Simulation summary

| Formula | Symmetry | System | Theory | Remark | ε_s |
|---|---|---|---|---|---|
| ordered Ga0.4Al0.6N | R3m | - | r²SCAN | - | 9 |
| Ba2InGaO5 | Ima2 | - | r²SCAN | doubtful | 17 |
| BeCd3S2Te2 | Cm | - | GGA-PBEsol | doubtful | 14 |
| BaGaAlTe4 | P4/nbm | - | r2SCAN+D3(BJ)-ATM | - | 10 |
| Rb2P5N | Fmmm | - | r2SCAN+D3(BJ) | doubtful | 8 |
| CsCuS | P63/mmc | - | GGA-PBEsol | doubtful | 11 |
| ordered Mo0.75W0.25O3 | P1 | (001) plane strained biaxially by +3% | GGA-PBEsol | - | 50 |
| ScIn2GaN4 | C2/m | (010) plane strained biaxially by -1.5% | r²SCAN | - | 50 |
| ZnAl2Se4 | P-42m | +1.5% uniaxial strain along [110], other dimensions held | GGA-PBEsol | - | 9 |
| ordered Cs0.25K0.75H | I4/mmm | +2.4% (001) biaxial strain, out-of-plane dimension fixed | GGA-PBEsol | - | 16 |
| ordered Sr0.5Ca0.5O | P-4m2 | - | r²SCAN | - | 7 |
| Li2MgHgF6 | R3 | +1% uniaxial strain along [0001] | GGA-PBEsol | - | 10 |